First-principles data

* rhombohedral ordered Mg$_{0.5}$Cd$_{0.5}$S [R$\bar{3}$m], substitutional indium impurity at the cadmium site, 1 of 7 replaced: SevenNet-0 (machine-learned potential) substitutional energy 0.30 eV
* cubic ordered Ta$_{0.5}$Nb$_{0.5}$Co$_2$ [F$\bar{4}$3m], substitutional hafnium impurity at the tantalum site, 1 of 4 replaced: DFT (PBEsol) substitutional energy -0.40 eV
* CuAu-ordered Ga$_{0.5}$Al$_{0.5}$As, substitutional indium impurity at the gallium site, 1 of 8 replaced: PET-OMat-S (machine-learned potential) substitutional energy 0.29 eV
* BiSbSe2Te [R3m], As substituting for Te, 1 in 7: r2SCAN+D4 (remark: doubtful: it includes the strain energy of another functional's geometry) substitutional energy 0.85 eV
* monoclinic ordered Sn$_{0.5}$Ge$_{0.5}$Se$_2$ [P2/m], substitutional antimony impurity at the selenium site (next to 2 Ge and 1 Sn), 1 of 16 replaced: DFT (r2SCAN) (remark: doubtful: it includes the strain energy of another functional's geometry) substitutional energy 0.96 eV
* Cs4Au7Sn2 [R-3m], Bi substituting for Sn, 1 in 4: DFT (r2SCAN) substitutional energy 0.36 eV
* tetragonal La$_3$Si$_2$ [P4/mbm], substitutional aluminum impurity at the silicon site, 1 of 12 replaced: PET-OMat-S (machine-learned potential) substitutional energy 0.82 eV
* trigonal ordered W$_{0.5}$Mo$_{0.5}$S$_{1.75}$Te$_{0.25}$ [P3m1], substitutional nitrogen impurity at the sulfur site (site 1 of 7), 1 of 21 replaced: DFT-LDA (remark: doubtful: it includes the strain energy of another functional's geometry) substitutional energy 1.60 eV
* trigonal Ge$_7$Si$_5$ [P3m1], substitutional indium impurity at the silicon site (site 1 of 5), 1 of 15 replaced: DFT (r2SCAN) (remark: doubtful) substitutional energy 0.87 eV
* trigonal Zn$_3$S$_2$Se [P3m1], substitutional indium impurity at the zinc site (site 6 of 6), 1 of 18 replaced: PET-OMat-S+D3(BJ) (machine-learned potential) substitutional energy 1.26 eV
* orthorhombic Ta$_5$Si$_3$ [Fmmm], substitutional germanium impurity at the silicon site (9-fold site), 1 of 12 replaced: DFT (PBE) (remark: doubtful: it includes the strain energy of another functional's geometry) substitutional energy 0.90 eV
* monoclinic ordered MoS$_{0.75}$Se$_{0.5}$Te$_{0.75}$ [Cm], substitutional bismuth impurity at the tellurium site (site 3 of 3), 1 of 6 replaced: optB88-vdW (remark: doubtful: it includes the strain energy of another functional's geometry) substitutional energy 1.19 eV
* orthorhombic ordered Sr$_{0.5}$Ca$_{0.5}$CAs$_2$ [Pmmm], substitutional sodium impurity at the strontium site, 1 of 4 replaced: PET-OMat-S (machine-learned potential) substitutional energy 1.62 eV
* monoclinic HfO$_2$, substitutional bismuth impurity at the hafnium site, 1 of 8 replaced: r2SCAN+rVV10 (remark: doubtful: it includes the strain energy of another functional's geometry) substitutional energy 9.10 eV
* C-type La$_2$O$_3$, substitutional barium impurity at the lanthanum site (site 2 of 2), 1 of 16 replaced: AM05 (remark: doubtful: it includes the strain energy of another functional's geometry) substitutional energy 4.02 eV
* monoclinic ordered BeAl$_{1.5}$Ga$_{0.5}$O$_4$ [Pm], substitutional germanium impurity at the aluminum site (site 2 of 3), 1 of 9 replaced: PET-OMat-S (machine-learned potential) substitutional energy 4.68 eV
* hexagonal ordered Ge$_{1.5}$Si$_{1.5}$N$_4$ [P$\bar{6}$], substitutional gallium impurity at the germanium site, 1 of 6 replaced: PET-OMat-S+D3(BJ) (machine-learned potential) substitutional energy 0.65 eV
* geversite (PtSb$_2$), substitutional copper impurity at the platinum site, 1 of 8 replaced: DFT (PBEsol) substitutional energy 1.91 eV
* monoclinic ordered Ge$_{0.5}$SiSn$_{0.5}$C [Cm], substitutional antimony impurity at the silicon site, 1 of 10 replaced: DFT (PBEsol) substitutional energy 2.44 eV
* orthorhombic Zr$_2$TiSnN$_4$Cl$_4$ [Fmm2], substitutional antimony impurity at the zirconium site, 1 of 6 replaced: PET-OMat-S (machine-learned potential) (remark: doubtful: it includes the strain energy of another functional's geometry) substitutional energy 5.76 eV
* rhombohedral ordered Mg$_{0.4}$Zn$_{0.6}$Te [R3m], substitutional phosphorus impurity at the tellurium site (site 4 of 5), 1 of 20 replaced: DFT (PBEsol) substitutional energy 1.64 eV
* HfZrTiN3 [P3m1], V substituting for Ti, 1 in 4: MACE-MPA-0 (machine-learned potential) substitutional energy 1.49 eV
* GaAs, substitutional germanium impurity at the gallium site, 1 of 16 replaced: RPBE (remark: doubtful: it includes the strain energy of another functional's geometry) substitutional energy 1.27 eV
* orthorhombic ZnSnPAs [Pmm2], substitutional cadmium impurity at the zinc site, 1 of 8 replaced: PBE+D3(BJ) (remark: doubtful: it includes the strain energy of another functional's geometry) substitutional energy 0.29 eV
* monoclinic ordered Ta$_{0.25}$Nb$_{0.75}$P [C2], substitutional oxygen impurity at the phosphorus site (site 3 of 3), 1 of 16 replaced: MACE-MPA-0 (machine-learned potential) substitutional energy 0.32 eV
* SrIn2As2 [P63/mmc], Pb substituting for As, 1 in 12: PBEsol+D3 (remark: doubtful: it includes the strain energy of another functional's geometry) substitutional energy 1.70 eV
* trigonal PbSi$_5$Ge$_6$ [P3m1], substitutional arsenic impurity at the germanium site (site 2 of 6), 1 of 18 replaced: DFT-LDA (remark: doubtful: it includes the strain energy of another functional's geometry) substitutional energy 0.51 eV
* monoclinic Si$_3$CGe$_2$ [Cm], substitutional aluminum impurity at the silicon site (site 2 of 6), 1 of 18 replaced: DFT (PBE) substitutional energy -0.21 eV
* Mo2S3Te [P3m1], Nb substituting for Mo (next to 6 S), 1 in 8: r2SCAN+D3(BJ) substitutional energy -1.14 eV
* WSnSe4 [P-6m2], Cr substituting for W, 1 in 4: DFT-LDA (remark: doubtful: it includes the strain energy of another functional's geometry) substitutional energy 0.50 eV
* orthorhombic LiC [Immm], substitutional gallium impurity at the carbon site, 1 of 16 replaced: DFT (PBEsol) (remark: doubtful) substitutional energy 3.38 eV
* breithauptite (NiSb) [P63/mmc], Sn substituting for Sb, 1 in 16: DFT (r2SCAN) substitutional energy -0.09 eV